underdense amorphous InGaZnO4 of density 5.24 g/cm³, O atom (bonded to 1 In, 1 Ga and 1 Zn at 1.85 to 2.08 Å), no defects, quench #8
functional: HSE06 on r2SCAN geometries
remark: such values missed their lab check; a learned potential made the glass
¹⁷O quadrupole coupling C_Q (eQV_zz/h): 4.87 MHz